Calculated properties

(110)-oriented zincblende BN surface, 5.1 Å thin film by PBE0@PBE → electron affinity 3.02 eV; vs lab value: BN (cubic, F-43m): electron affinity = -0.3 eV
half-Heusler ScNiSb in F-43m, (110) surface, 19.2 Å film by r²SCAN → electron affinity 3.72 eV
rhombohedral CdPTe3 in R-3, #148, sheet, 1L by HSE06@PBE → electron affinity 4.01 eV
(11-20)-oriented WZ AlAs surface, 10.0 Å thin film by HSE → electron affinity 3.69 eV; vs lab value: AlAs (zincblende, F-43m): electron affinity = 3.51 eV (298 K)
(11-20)-oriented hexagonal ScZn2Te3H surface in P-6m2, #187, 9.7 Å thin film by AM05 → electron affinity 4.08 eV
CoCl2 in P-3m1, sheet, 3 layers by HSEsol → electron affinity 4.21 eV
rhombohedral cadmium zinc oxide (CdZnO2) in R3m, #160, (11-20) surface plane, 10.1 Å thin film by PBE+D3(BJ) → electron affinity 4.73 eV
(010)-oriented monoclinic Cu2GeS3 surface, 11.2 Å thin film by HSEsol → electron affinity 4.31 eV
(101)-oriented tetragonal La2O2Te surface in I4/mmm, #139, 7.9 Å thin film by GGA-PBE → electron affinity 1.19 eV
WSTe, sheet by GGA-PBE (remark: doubtful) → electron affinity 4.44 eV
HfSn2S5Se, sheet by GGA-PBEsol → electron affinity 5.67 eV
(001)-oriented monoclinic BaTeO3 surface in P21/m, #11, 6.8 Å thin film by r²SCAN → electron affinity 1.24 eV
tetragonal magnesium mercury telluride (MgHg2Te3) in I-4m2, #119, (100) surface plane, 9.2 Å thin film by GGA-PBEsol → electron affinity 4.18 eV
chalcopyrite CuInSe2 in I-42d, (110) surface, 4.1 Å film by GGA-PBEsol → electron affinity 4.02 eV; vs lab value: CuInSe2 (I-42d): electron affinity = 4.58 eV
orthorhombic indium gallium aluminum phosphide (InGaAlP3) in Imm2, #44, (010) surface plane, 5.9 Å thin film by GGA-PBEsol → electron affinity 5.00 eV
tetragonal strontium calcium telluride (SrCaTe2) in P4/mmm, #123, (110) surface plane, 19.4 Å thin film by r²SCAN → electron affinity 2.59 eV